Calculated properties

According to r2SCAN, TiRhAs in No. 189 has a density of states within about 0.2 eV of the Fermi level of 0.542 states/eV per atom.
According to WC, RhAl3 in No. 223 has a density of states within about 0.2 eV of the Fermi level of 0.172 states/eV per atom.